With r²SCAN, we obtain for Ca₃LaRh₈ [R3m, #160] an elastic constant (C11) of 212 GPa, an elastic constant (C12) of 104 GPa, an elastic constant (C13) of 99.1 GPa, an elastic constant (C33) of 217 GPa, an elastic constant (C44) of 44.8 GPa and an elastic constant (C14) of -9.6 GPa.
With r2SCAN+U, we obtain for MnGeO₃ [C2/c, #15] a distance to the next valence band of its spin of 0.07 eV.